First-principles data

TlHg3O2F3 (space group Cm, #8) was studied in DFT-PBE, where its net spin moment equals 0.0 Bohr magnetons per atom.
magnesium vanadium oxide (Mg3V5O8) (space group C222, #21) was studied in r2SCAN+U, where its computed Eg (direct) equals 1.97 eV.
HfVGe (space group I4/mmm) was studied in DFT-PBE, where its net spin moment equals 0.0 Bohr magnetons per atom.
Within DFT-r2SCAN, scandium nickel beryllium silicide (Sc3Ni3BeSi2) (space group P-62m, #189) is found to have an incompressibility of 132 GPa.
Within DFT-HSE06, AuSBr7 (space group Cm, #8) is found to have a computed Eg (direct) of 1.62 eV.
Li2CeSe2S (space group Cmmm) was studied in DFT-r2SCAN, where its computed band gap Eg equals 0.9 eV.
Within r2SCAN+rVV10, BaTaO2(OH)3 (space group P1, #1) is found to have an incompressibility of 74 GPa.
Within DFT-r2SCAN, Cu2MoO5 (space group Cm) is found to have a cell volume per atom of 12 Å^3/atom.
Within DFT-r2SCAN, LiGa(PO4)F (space group P-1, #2) is found to have a net spin moment of 0.0 Bohr magnetons per atom.
Within DFT-r2SCAN, Gd3CuSi3 (space group Imm2) is found to have a max. atomic moment of 7.25 Bohr magnetons, a saturation magnetisation μ_0M_s of 1.81 T, an absolute value of the spin polarization at EF of 29 % and a min(E_non-FM) − EFM of 10 meV per magnetic atom.
Within DFT-PBE, strontium lanthanum chromium arsenide (SrLaCr2As4) (space group P2_1/m, #11) is found to have a cell volume per atom of 22 Å^3/atom.
Within DFT-r2SCAN, barium tantalum arsenide (Ba3TaAs5) (space group P6_3/m, #176) is found to have a net spin moment of 0.0 Bohr magnetons per atom.
cesium sodium antimonide (CsNa2Sb) (space group Fm-3m, #225) was studied in HSEsol, where its formation enthalpy equals -0.5 eV atom⁻¹.
LiBCO4 (space group I-4) was studied in DFT-r2SCAN, where its computed Eg (direct) equals 9.38 eV.
Within DFT-r2SCAN, lanthanum tantalum nitride (La3Ta2N6) (space group I4/mmm, #139) is found to have a density of 8.57 g cm⁻³, an energy relative to competing phases of -153 meV per atom and a DOS at the Fermi level of 0.17 per eV per atom.
HgGeB2O6 (space group I2_12_12_1, #24) was studied in DFT-PBE, where its computed Eg (direct) equals 3.56 eV.
Within r2SCAN+U, rubidium iron oxide (Rb2Fe2O5) (space group C2/m, #12) is found to have a density of 4.46 g cm⁻³ and an energy relative to competing phases of 88 meV per atom.
lanthanum yttrium gallium oxide (LaY2GaO6) (space group P2_1, #4) was studied in DFT-r2SCAN, where its net spin moment equals 0.0 Bohr magnetons per atom.
Within DFT-r2SCAN, titanium ruthenium rhodium boride (Ti2Ru2Rh4B) (space group Imm2, #44) is found to have a cell volume per atom of 13 Å^3/atom.
potassium gold fluoride (KAuF4) (space group I4/mcm, #140) was studied in DFT-PBE, where its formation enthalpy equals -1.8 eV atom⁻¹.
β-NaS (space group P6_3/mmc, #194) was studied in DFT-HSE06, where its net spin moment equals 0.0 Bohr magnetons per atom.
Within DFT-PBE, vacancy-ordered double perovskite Rb2SnBr6 (space group Fm-3m) is found to have a net spin moment of 0.0 Bohr magnetons per atom.
Within r2SCAN+rVV10, Cu3MgBr5 (space group Cm) is found to have a cell volume per atom of 25 Å^3/atom.
Within r2SCAN+U, scandium uranium oxide (ScUO3) (space group Pnma, #62) is found to have a computed Eg (direct) of 1.28 eV.
Within r2SCAN+rVV10, ordered Mg0.4Hg0.2Zn0.4Se (space group I-4m2, #119) is found to have a net spin moment of 0.0 Bohr magnetons per atom.
Within r2SCAN+D4, N2Se2S4O4 (space group P1, #1) is found to have a net spin moment of 0.0 Bohr magnetons per atom.
Within r2SCAN+rVV10, LiLuBr2Cl2 (space group P2/c) is found to have a net spin moment of 0.0 Bohr magnetons per atom.
Within DFT-r2SCAN, potassium barium platinum arsenide (KBaPt2As2) (space group P-6m2, #187) is found to have a density of 7.60 g cm⁻³, a cohesive energy per atom of 4.14 eV atom⁻¹ and a DOS at the Fermi level of 0.94 per eV per atom.
nickel zinc boride (Ni5ZnB4) (space group C2/m, #12) was studied in DFT-PBE, where its shear modulus equals 89 GPa and its modulus of elasticity in tension equals 235 GPa.
Within DFT-PBE, CsCl-type RuAl is found to have a net spin moment of 0.0 Bohr magnetons per atom.
NO2I (space group Pmmn, #59) was studied in r2SCAN+D4, where its cell volume per atom equals 22 Å^3/atom.
vanadium chromium boride (V3Cr2B12) (space group P6/mmm, #191) was studied in DFT-r2SCAN, where its max. atomic moment equals 0.97 Bohr magnetons, its saturation magnetisation μ_0M_s equals 0.13 T, its absolute value of the spin polarization at EF equals 17 % and its min(E_non-FM) − EFM equals 14 meV per magnetic atom.